Simulation summary

PBEsol on HSE06 geometries run on β-Si3N4 in P63/m, Cr on Si's site, charge 0, spin 1, about Cs symmetry finished: total net spin on chromium atoms = 1.77 electrons, total net spin on nitrogen atoms = 0.15 electrons, total net spin on silicon atoms = 0.08 electrons
r2SCAN on HSE06 geometries run on monoclinic HfO2 in #14, Cr incorporated on the Hf sublattice, 0 charge state, S = 1, near-C1 symmetry finished: total net spin on chromium atoms = 2.03 electrons, total net spin on hafnium atoms = 0.03 electrons, total net spin on oxygen atoms = -0.06 electrons
PBEsol on HSE06 geometries run on GaInO4Zn in #10, Cr incorporated on the Ga sublattice, Ga and Zn arranged in rows, +2 charge state, total spin 1/2, symmetry close to Cs finished: total net spin on chromium atoms = 0.91 electrons, total net spin on gallium atoms = 0.00 electrons, total net spin on indium atoms = 0.01 electrons, total net spin on oxygen atoms = 0.07 electrons, total net spin on zinc atoms = 0.01 electrons
DD-PBE0 on HSE06 geometries run on diamond cubic Si in Fd-3m, Cr on Si's site, charge -1, spin 3/2, about C3v symmetry finished: total net spin on chromium atoms = 3.25 electrons, total net spin on silicon atoms = -0.25 electrons
PBEsol on HSE06 geometries run on monoclinic Ga2O3, Cr incorporated on the Ga sublattice, S = 1/2 center of charge +2 and roughly Cs symmetry, on the Ga site coordinated by 4 O at 1.84 Å on average finished: total net spin on chromium atoms = 0.89 electrons, total net spin on gallium atoms = 0.04 electrons, total net spin on oxygen atoms = 0.07 electrons
DD-PBE0 on HSE06 geometries run on low quartz (O2Si), Cr incorporated on the Si sublattice, defect charge +1, electron spin 1/2, point symmetry ~C2 finished: total net spin on chromium atoms = 1.01 electrons, total net spin on oxygen atoms = -0.02 electrons, total net spin on silicon atoms = 0.01 electrons
PBEsol on HSE06 geometries run on wurtzite OZn, Cr incorporated on the Zn sublattice, charge q = +2, electron spin 1, symmetry ≈ C_3v finished: total net spin on chromium atoms = 1.78 electrons, total net spin on oxygen atoms = 0.16 electrons, total net spin on zinc atoms = 0.06 electrons
HSE06 hybrid DFT run on wurtzite GaN, Cr incorporated on the Ga sublattice, defect charge 0, electron spin 3/2, point symmetry ~C1 finished: total net spin on chromium atoms = 2.82 electrons, total net spin on gallium atoms = 0.10 electrons, total net spin on nitrogen atoms = 0.09 electrons